Simulation summary

When the Al(111) [Fm-3m]/Cu2ZnGeS4(103) [I-42m] interface is calculated with r²SCAN+rVV10 with HSE06 band edges (remark: this method failed a lab check: a barrier's change between two metals on one substrate), the electron barrier is 0.83 eV and the hole barrier is 0.83 eV.
When a-SiO2/largely crystalline HfO2 with a dipole layer of mixed oxide, 50% Ba plus 50% Pa is calculated with r²SCAN with HSE06's opening (remark: a learned potential made the glass), the calculated slab gap is 4.246 eV.